Calculated properties

Formula & Symmetry & Theory & E_form [eV atom⁻¹] \\
\hline
Li4RhF7 & F-43m & r²SCAN & -2.7 \\